First-principles data

Compound; Symmetry; Method; Remark; Formation energy from the elements [eV/atom]; measured
Zr2Cu2GeSiAs2; P-4m2; DFT (LDA); doubtful: it includes the strain energy of another functional's geometry; -0.66; -
gold antimonide (AuSb); P63/mmc, hexagonal; DFT-PBEsol; -; -0.04; -
rhombohedral scandium fluoride; R-3c, rhombohedral; OFR2; -; -3.94; ScF3 (ReO3 type, Pm-3m): formation enthalpy -4.1076 eV/atom (298 K)
intermetallic Sc2PdCuAl4; Amm2, orthorhombic; DFT-HSE06; -; -0.71; -
magnesium mercury telluride (Mg3HgTe4); Cmmm, orthorhombic; DFT (LDA); doubtful: it includes the strain energy of another functional's geometry; -0.62; -
Hf2TaAlC4; Pmmm; DFT-PBEsol; -; -0.55; -
intermetallic HfNbV4; F-43m, cubic; PET-OMat-S (machine-learned potential); -; -0.02; -
intermetallic PdNiCuGa; I-4m2, tetragonal; DFT-PBEsol; -; -0.37; -